First-principles data

- tetragonal In2Mg2Sr [I4/mmm, no. 139]: GGA-PBEsol frequency of the lowest Γ-point optical mode (negative values denote imaginary frequencies) 59.22 cm⁻¹
- orthorhombic Al5AsSb4 [Imm2, no. 44]: GGA-PBEsol effective mass of electrons 0.37 m₀
- monoclinic Rh2Mn [C2/m, no. 12], in the MnPd2 lattice: r2SCAN+rVV10 electronic density of states near the Fermi level (within about 0.2 eV) 1.083 states/eV per atom, spin polarization near the Fermi level 36.97 %, largest single-site spin moment (m_max) 4.027 Bohr magnetons
- In3GaP2Sb2 [C2/m]: DFT-LDA average volume per atom 22.3 Å³ per atom